Computed values

TlSrB₂O₆ [R3̄, no. 148] | DFT-r2SCAN | DOS near EF (about ±0.2 eV): 0.483 states/eV per atom
lanthanum lutetium iridium sulfide LaLu₅IrS₂ [Amm2, no. 38] | MS-PBEl | DOS near EF (about ±0.2 eV): 0.868 states/eV per atom
intermetallic NbCu₇ [Fm3̄m, no. 225] | vdW-DF2 (remark: doubtful: it includes the strain energy of another functional's geometry) | formation energy from the elements: 0.3 eV/atom
intermetallic Nb₃VAu₂ [C2/m, no. 12] | r²SCAN+rVV10 | formation energy from the elements: -0.1 eV/atom